According to HSE, trigonal CaAg₂Te₂ (#164) has a calculated energy gap of 1.79 eV.